Crystal	Case	Method	Remark	¹¹⁵In nuclear quadrupole coupling constant (C_Q) [MHz]	Asymmetry η<sub>Q</sub> of the quadrupole coupling tensor
amorphous InGaZnO4 (cooled at 3 K/ps)	In atom (bonded to 6 O; 2.84 Å from the defect) at interstitial H (charge -1; as H on metal; nearest metals In at 1.8 Å, Ga at 2.1 Å, Ga at 2.6 Å, Ga at 2.8 Å and Ga at 2.8 Å)	r²SCAN	such values missed their lab check, which had only other elements; a learned potential made the glass; usually not the lowest form at this charge; includes a lasting rearrangement of the glass	210	0.86